Formula; Symmetry; Method; Remark; E_form [eV atom⁻¹]; experiment
Hg3ZnTe4; Cmmm; PET-MAD-S 1.6 (machine-learned potential); -; -0.1; -
CoPdNi; P3̄m1; GGA-PBE; doubtful: it includes the strain energy of another functional's geometry; 0.1; -
W₃TiS₄Se₄; P6̄m2; PBE+D3(BJ); -; -0.8; -
HAsO₃; R3̄; r²SCAN; doubtful: it includes the strain energy of another functional's geometry; -0.9; -
Cs3NiF5; P4/mbm; r²SCAN; -; -2.6; -
Al2Ru; Fm-3m; rSCAN; -; -0.4; -
Sr₂TiTaO₆; P4/mmm; r²SCAN; doubtful: it includes the strain energy of another functional's geometry; -3.3; -
B2 W₀.₅Mo₀.₅; Pm3̄m; DFT-LDA; -; 0.0; -
BaCaZr₂O₆; P4/mmm; GGA-PBEsol; -; -3.3; -
RuIr2Si6; P-3m1; DFT-LDA; doubtful: it includes the strain energy of another functional's geometry; -0.5; -
V₆BiSb; P6̄m2; rSCAN; doubtful: it includes the strain energy of another functional's geometry; 0.0; -
CsCl-type MgRh; -; revTPSS; -; -0.4; -
wurtzite AlN; P63mc; r²SCAN+rVV10; doubtful: it includes the strain energy of another functional's geometry; -1.7; formation enthalpy = -318 kJ/mol (hexagonal, 298 K)
ordered GeS₀.₄Te₀.₆; I4/mmm; PET-MAD-S 1.6 (machine-learned potential); -; 0.0; -
PbLaSn₂O₆; R32; GGA-PBE; -; -1.9; -
SrSc₂ZrO₆; P4/mmm; MACE-MPA-0 (machine-learned potential); -; -3.0; -
Fe₃Co₂Mn; P3̄m1; GGA-PBE; -; 0.0; -
Ta₄Co₇Ag; C2/m; r²SCAN; doubtful: it includes the strain energy of another functional's geometry; 0.1; -
Ti6Fe7Ga16; I4/mmm; GGA-PBE; -; -0.3; -
AgIn₅S₈; F4̄3m; GGA-PBE; doubtful: it includes the strain energy of another functional's geometry; -0.5; -
Sc6GaN7; R-3m; DFT-LDA; -; -2.1; -
SrPb₂V₆O₁₈; R3m; PBE+U; -; -2.3; -
PtCoNi₆; P4/mmm; GGA-PBEsol; -; 0.0; -
Cr₄AlS₈; F4̄3m; GGA-PBEsol; -; -0.8; -